Ga4InN2As3 (R3m, no. 160), (11-20) surface plane, 5.6 Å film / HSEsol (remark: doubtful: it includes the strain energy of another functional's geometry) / surface formation energy: 0.41 J m-2
Cu3As2O8 (P-1, no. 2) / PBEsol+DMFT (remark: not the ground state) / maximum long-time d-shell magnetic moment in the paramagnetic phase: 0.920 μ_B / maximum equal-time d-shell moment: 0.968 μ_B
MoTa3N2 (P3m1, no. 156), substitutional S on the N site (next to 6 Ta), 1 in 8 / AM05 / density of states within about 0.4 eV of the Fermi energy: 0.560 states/eV per atom
Ti3Te (P1), Cl substituting for Te, 1 in 8 / PET-OMAD-S (machine-learned potential) / ΔE_sub: 0.57 eV